DFT results

r2SCAN gives ReVLi4O6 (space group #15) a highest spin magnetic moment among all atomic sites of 1.730 Bohr magnetons.
r2SCAN gives HfN (space group #194) a lowest zone-center optical phonon frequency (negative if imaginary) of 130.6 1/cm.
MACE-MPA-0 (machine-learned potential) gives ScInSi2O7 (space group #5) a formation energy of -2.86 eV per atom.
LAK predicts that MnPdCoPt5 (space group Pmm2) (remark: doubtful: it includes the strain energy of another functional's geometry) has a formation energy of -0.26 eV per atom.